A gold interstitial defect in baddeleyite-type HfO2 (charge +2, spin 1/2, about Ci symmetry, nucleus: O with 3 Hf at 2.02 to 2.12 Å, 4.69 Å from the atom with the most spin, mean of 2 alike) was studied in PBEsol on HSE06 geometries (remark: this charge is never the stable one), where its isotropic ¹⁷O hyperfine coupling a equals -1.54 MHz, its axial ¹⁷O hyperfine coupling b (A∥ = a + 2b) equals -1.11 MHz, its quadrupole coupling eQVzz/h of ¹⁷O equals -0.64 MHz and its net spin on the atom (in its Voronoi cell) equals 0.007 electrons.

N on O's site next to interstitial H in monoclinic ZrO2 (space group P21/c) (charge -1, spin 1/2, on the O site with 3 Zr at a mean 2.09 Å, about C1 symmetry, nucleus: O with 4 Zr at 2.14 to 2.28 Å, 2.21 Å from the atom with the most spin) was studied in r²SCAN on HSE06 geometries (remark: this charge is never the stable one; in a test radical the isotropic part was over 25% off the all-electron value), where its isotropic ¹⁷O hyperfine coupling a equals -2.01 MHz and its axial ¹⁷O hyperfine coupling b (A∥ = a + 2b) equals -4.87 MHz.